β-SiC, defect pair of a vacancy on the silicon sublattice and silicon-site phosphorus, 3C polytype, charge 0, spin 3/2, about Cs symmetry, nucleus: C with 3 Si at 1.83 to 1.84 Å, 3.38 Å from the atom with the most spin, mean of 2 alike by HSE06 → smallest-magnitude principal value of the ¹³C hyperfine tensor 25.2 MHz, intermediate-magnitude principal value of the ¹³C hyperfine tensor 25.2 MHz, principal ¹³C hyperfine coupling constant of largest magnitude 82.2 MHz, core-polarization correction to the ¹³C Fermi-contact hyperfine coupling -21.8 MHz
C (Fd-3m, no. 227), defect pair of substitutional tin and substitutional magnesium, charge +1, spin 1/2, about Cs symmetry, nucleus: C with 4 C at 1.53 to 1.54 Å, 2.37 Å from the atom with the most spin, mean of 2 alike by HSE06 → smallest-magnitude principal value of the ¹³C hyperfine tensor 6.20 MHz, intermediate-magnitude principal value of the ¹³C hyperfine tensor 6.32 MHz, principal ¹³C hyperfine coupling constant of largest magnitude 13.2 MHz, core-polarization correction to the ¹³C Fermi-contact hyperfine coupling -2.33 MHz
beta-Si<sub>3</sub>N<sub>4</sub>, defect pair of silicon-site magnesium and silicon-site carbon, charge -1, spin 1/2, about C1 symmetry, nucleus: C with 3 N at 1.31 to 1.42 Å, part of the defect, 2.65 Å from the atom with the most spin by HSE06 → smallest-magnitude principal value of the ¹³C hyperfine tensor -0.44 MHz, intermediate-magnitude principal value of the ¹³C hyperfine tensor -0.67 MHz, principal ¹³C hyperfine coupling constant of largest magnitude 1.40 MHz, core-polarization correction to the ¹³C Fermi-contact hyperfine coupling -0.04 MHz
α-Al<sub>2</sub>O<sub>3</sub> (R-3c, no. 167), defect pair of oxygen-site carbon and aluminum-site carbon, charge 0, spin 1/2, about C1 symmetry, nucleus: C with 1 C at 1.34 Å and 2 O at 1.36 to 1.37 Å, part of the defect, 1.34 Å from the atom with the most spin by HSE06 → smallest-magnitude principal value of the ¹³C hyperfine tensor -32.6 MHz, intermediate-magnitude principal value of the ¹³C hyperfine tensor -35.7 MHz, principal ¹³C hyperfine coupling constant of largest magnitude -47.2 MHz, core-polarization correction to the ¹³C Fermi-contact hyperfine coupling 3.30 MHz